{"compound": "PbGe3SSe3", "space_group": "Pm", "method": "GW (G₀W₀@PBE)", "calculated bandgap [eV]": 0.8}
{"compound": "trigonal CuI", "space_group": "P3m1", "system": "2D slab, number of layers: 2", "method": "r²SCAN", "electron affinity [eV]": 2.6, "measured": "CuI (F-43m): electron affinity 2.1 eV"}
{"compound": "monoclinic ordered Ga0.875Al0.125N", "space_group": "Cm", "system": "C_N (site 2 of 8), 12.5% C-doped", "method": "GGA-PBEsol", "remark": "doubtful", "net spin magnetisation per cell [Bohr magnetons]": 0.137, "largest single-site spin moment (m_max) [Bohr magnetons]": 0.052}
{"compound": "InGaNSb", "space_group": "P3m1", "system": "Sn substituting for Ga, 25% Sn", "method": "DFT-LDA", "density of states within about 0.4 eV of the Fermi energy [states/eV per atom]": 0.234}
{"compound": "tetragonal Cs2AgInBr2Cl4", "space_group": "I4/mmm", "method": "HSE", "remark": "doubtful: it includes the strain energy of another functional's geometry", "mixing energy relative to Cs2AgInBr6 and Cs2AgInCl6 in the Fm-3m structure [meV per atom]": 4.695}
{"compound": "2H-LiNbS2(11-20) surface", "system": "8.3 Å thick", "method": "MACE-MPA-0 (machine-learned potential)", "E_surf [J/m²]": 1.2}
{"compound": "monoclinic Ag2In5(001) surface", "space_group": "C2/m", "system": "7.1 Å thick", "method": "GGA-PBEsol", "workfunction [eV]": 4.2}
{"compound": "WMo2S6", "space_group": "Cm", "system": "sheet, 1 layer", "method": "PET-OMat-S+D3(BJ) (machine-learned potential)", "cleaving energy [J/m²]": 0.5}
{"compound": "monoclinic Fe2GaN", "space_group": "P21", "method": "GGA-PBEsol", "density of states within about 0.2 eV of the Fermi energy [states/eV per atom]": 0.632, "degree of spin polarisation around E_F [%]": -55.20, "largest single-site spin moment (m_max) [Bohr magnetons]": 1.608}
{"compound": "TaNbC2", "space_group": "R-3m", "system": "(010) surface, 4.7 Å film", "method": "GGA-PBEsol", "E_surf [J/m²]": 3.6}
{"compound": "tetragonal PbTiO3", "space_group": "P4mm", "system": "N substituting for O (1-fold site), 8.33% N", "method": "GGA-PBE", "cell length a [angstrom]": 3.824, "cell length c [angstrom]": 4.758, "average distance from the dopant atom to the nearest neighboring atom [angstrom]": 1.830, "relative change in volume per atom [%]": -1.188}
{"compound": "orthorhombic AlNbO4(010) surface", "space_group": "Pbcn", "system": "11.3 Å thick", "method": "GGA-PBEsol", "E_surf [J/m²]": 1.1}